DFT results

crystal  symmetry  measured  method  remark  formation energy [eV/atom]
Ba2Rh  P-3m1  -  PET-MAD-S 1.6 (machine-learned potential)  -  -0.2
Co2AgAl  P-6m2  -  PBEsol  -  0.1
HfTiV2N4  R3m, No. 160  -  HSE06  doubtful: it includes the strain energy of another functional's geometry  -1.3
CdZn4S2Se3  Imm2, No. 44  -  optPBE-vdW  doubtful: it includes the strain energy of another functional's geometry  -0.8
CaO2  Pa-3  CaO2 (tetragonal, I4/mmm): formation enthalpy -156.4 kcal/mol (298 K)  SevenNet-l3i5 (machine-learned potential)  -  -1.9
FeRhCu2  I-4m2  -  PBEsol  -  0.0
Ti2NbAl3  P-3m1  -  LDA  doubtful: it includes the strain energy of another functional's geometry  -0.3
Zr3SeS  Cmcm, No. 63  -  HSE06  -  -1.3